Computed values

Se1 Ta1 Te1, freestanding sheet by MACE-MPA-0 (machine-learned potential) => lowest zone-center optical phonon frequency (negative if imaginary) 69.46 cm^-1
CsCl-type RuSi [Pm-3m], -1.5% biaxial strain in the (110) plane by PET-MAD-S 1.6 (machine-learned potential) => lowest zone-center optical phonon frequency (negative if imaginary) 232.6 cm^-1
C1 Ca2 O1 Sr1 [P3m1] by SevenNet-l3i5 (machine-learned potential) => lowest zone-center optical phonon frequency (negative if imaginary) 72.40 cm^-1
scheelite-type KTcO$_{4}$, under an applied pressure of 12 GPa by PBE => lowest zone-center optical phonon frequency (negative if imaginary) 83.83 cm^-1
half-Heusler YPtBi, +1.6% uniaxial deformation along [001], cell otherwise fixed by PW91 => lowest zone-center optical phonon frequency (negative if imaginary) 102.6 cm^-1
Li2 Mg1 Sb1 [P4/mmm] by PBE => lowest zone-center optical phonon frequency (negative if imaginary) 130.4 cm^-1
Ag2 Ga1 Sn1 [P-6m2] by PET-MAD-S 1.6 (machine-learned potential) => lowest zone-center optical phonon frequency (negative if imaginary) 39.12 cm^-1
Co6 Ta1 Ti1 [P4/mmm] by EAM (force field) => lowest zone-center optical phonon frequency (negative if imaginary) 122.0 cm^-1
O9 Pb2 Sn1 Zr3 [P4/mmm] by MACE-MPA-0 (machine-learned potential) => lowest zone-center optical phonon frequency (negative if imaginary) -165.4 cm^-1
Ge1 O3 Ti1 [P4mm] by revPBE+U => lowest zone-center optical phonon frequency (negative if imaginary) -89.78 cm^-1, relative permittivity ε$_{r}$ (electronic contribution, averaged over directions) 5.109, static refractive index n(0) averaged over directions 2.260, refractive index difference n$_{e}$ − n$_{o}$ 0.013
Al1 O8 Si2 Ta1 [I-4m2] by SevenNet-l3i5 (machine-learned potential) => lowest zone-center optical phonon frequency (negative if imaginary) -93.38 cm^-1
Ba2YNbO6 [Fm-3m], +5.4% shear strain between [110] and [001] by PBEsol (remark: doubtful) => lowest zone-center optical phonon frequency (negative if imaginary) -107.2 cm^-1